{"compound": "CSe2", "space_group": "Cmce", "method": "r²SCAN+rVV10", "remark": "doubtful", "lattice parameter c [angstrom]": 8.993}
{"compound": "BaLaCuS2Te", "space_group": "Cmcm", "method": "PET-OMAD-S (machine-learned potential)", "heat of formation [eV per atom]": -1.5}
{"compound": "ordered Cu2Sn0.5Ge0.5Te3", "space_group": "No. 8", "system": "+0.5% uniaxial strain parallel to [010]", "method": "DFT (PBEsol)", "average DOS within approximately ±0.4 eV of the Fermi level [states/eV per atom]": 0.240, "strain energy [meV/atom]": 0.131, "uniaxial stress σ (positive in tension) [GPa]": 0.324}
{"compound": "GaPdBa", "space_group": "No. 14", "system": "in the unit cell of CaPdGa", "method": "GAM", "average DOS within approximately ±0.4 eV of the Fermi level [states/eV per atom]": 0.546}
{"compound": "MgTaCo2", "space_group": "Fm-3m", "system": "on the lattice of MgTaIr2", "method": "DFT (PBEsol)", "total magnetic moment per atom [μB per atom]": 0.3}
{"compound": "MnLiCs2I6", "space_group": "No. 164", "method": "PET-OMat-S (machine-learned potential)", "V/N [Å³ per atom]": 42}
{"compound": "CdMoHf2", "space_group": "No. 123", "method": "DFT-LDA", "average DOS within approximately ±0.2 eV of the Fermi level [states/eV per atom]": 0.738, "mean magnitude of the group velocity on the Fermi surface [10⁵ m/s]": 3.920}
{"compound": "cinnabar (HgS)", "method": "rev-vdW-DF2", "elastic stiffness constant C33 [GPa]": 49.20, "elastic stiffness constant C44 [GPa]": 18.51, "ν_VRH": 0.249, "measured": "C33 = 48.6 GPa (α, 300 K), C44 = 21.4 GPa (cinnabar, single crystal)"}